When iodoethane adsorbed on bare W(110) surface (cell footprint 1.13 nm²) is calculated with r2SCAN+rVV10, the molecular adsorption energy (negative if bound) is -1.55 eV.

When Ti-terminated rock-salt TiN(111), 7 atomic planes thick, sandwiched between CsCl-type RuAl(110) (bottom/middle/top, surface cell ratio 6:10:6, ε_max = 1.6%, in-plane rotation of close-packed rows between adjacent crystals 19° (lower interface), 19° (upper interface)) is calculated with RPBE (remark: the same calculation in r2SCAN missed its lab check; an idealized interface), the work of adhesion (between the TiN and the upper RuAl) is 4.04 J/m².

When the Si-N hydrolysis reaction, assisted by H2PO4⁻, in aqueous etching of silicon nitride (modeled as a Si(NH2)2F-NHSiH3 cluster) (1 M etchant, 3 more waters treated explicitly, associative channel) is calculated with PBE0-D3(BJ)/SMD//B3LYP-D4 (remark: this method missed its lab check), the Gibbs energy of the fourth intermediate relative to the separated reactants (adduct, 25 °C) is -35.0 kJ/mol, the Gibbs energy of the fifth transition state relative to the separated reactants (Si-O forms, 25 °C) is -6.0 kJ/mol, the Gibbs energy of the fifth intermediate relative to the separated reactants (adduct, 25 °C) is -18.0 kJ/mol, the Gibbs energy of the sixth intermediate relative to the separated reactants (adduct, 25 °C) is -40.4 kJ/mol, the Gibbs energy of the seventh transition state relative to the separated reactants (H transfer, 25 °C) is -36.8 kJ/mol and the Gibbs energy of the seventh intermediate relative to the separated reactants (adduct, 25 °C) is -49.8 kJ/mol.

When thermal atomic layer deposition of Ru on Ru(0001) from Ru(Me-amd)2(CO)2 and O3, with the metal precursor dosed first (doses: 10 Pa for 2 s then 100 Pa for 10 s, with 5 s purges, Me-amd: N,N'-dimethylacetamidinate) is calculated with a mean-field microkinetic model on r2SCAN+rVV10//rev-vdW-DF2 (worse than guessing on published processes) (remark: this model missed its lab check; the model has no sink for the precursor's carbon, so any that stays limits growth), the lowest temperature of the ALD window (scanned from 50 to 400 °C) is 250 °C.

We ran LDA on a bilayer of GaSe-type In2SSe (S-In-In-Se from the bottom) on InSe in AbbA BccB stacking (stacking written from the bottom layer up, anion sites capitalized, lattice mismatch fully accommodated by strain) (remark: not checked against measurements) and found that its valence band maximum relative to the vacuum above is -5.786 eV and its conduction band minimum relative to the vacuum above is -4.676 eV.

We ran ωB97M-V/C-PCM//B3LYP-D4 on the reaction SiH2(CH3)(SiH2OH) + H2O → SiH3(CH3) + SiH2(OH)2 in aqueous solution (in pure water, 1 M undissociated molecules, continuum solvation only) (remark: checked against only a few measurements) and found that its Gibbs energy of reaction at 25 °C is -127.0 kJ/mol.

When the (32-51) twin boundary in WC-type WC is calculated with r2SCAN + Landauer transport (remark: this method missed its lab check on pure metals' clean boundaries; a lower structure may exist), the specific resistance is 11.3 fΩ m², the mean electron reflection probability is 75.3 % and the Landauer conductance per area is 0.06691 ×10¹⁵ S/m².

We ran r2SCAN+rVV10 on a C atom (in C2H5Zn; bonded to 2 H, C and Zn, and to Si of the surface) of reacted ZnEt2 (split into C2H5Zn (on N and Si) and C2H5 (on Si)) on adsorbate-free β-Si3N4(0001) (at a coverage of 0.67/nm²) (remark: the surface is metastable, as it has a lower form; other products may be lower) and found that its shortest bond length C-H is 1.09 Å, its longest bond length C-H is 1.13 Å, its bond length C-C is 1.54 Å, its bond length C-Zn is 2.38 Å, its bond length C-Si (to the surface) is 1.95 Å and its height above the adsorbate-free surface's top heavy atom is 1.5 Å.